Calculations on CrCsP₂S₂Se₅ (space group C2, no. 5) with r²SCAN+rVV10 yield a mean Bader charge (Cs) of 0.84 e, a mean Bader charge (Cr) of 1.31 e, a mean Bader charge (P) of 0.84 e, a mean Bader charge (Se) of -0.43 e and a mean Bader charge (S) of -0.84 e.
With r2SCAN meta-GGA, we obtain for Ag₈Ba₂Se₇ (space group Pmn2₁, no. 31) a mean Bader charge (Ag) of 0.28 e, a mean Bader charge (Ba) of 1.46 e and a mean Bader charge (Se) of -0.74 e.
With r²SCAN+U, we obtain for Cu₃V₂F₁₂·12H₂O (space group P1̄, no. 2) a mean Bader charge (Cu) of 1.33 e, a mean Bader charge (V) of 2.11 e, a mean Bader charge (O) of -1.22 e, a mean Bader charge (H) of 0.65 e and a mean Bader charge (F) of -0.77 e.
With r2SCAN meta-GGA, we obtain for BPtRh₂Sc (space group P4/mmm, no. 123) a mean Bader charge (Sc) of 1.73 e, a mean Bader charge (Rh) of -0.49 e, a mean Bader charge (Pt) of -0.86 e and a mean Bader charge (B) of 0.12 e.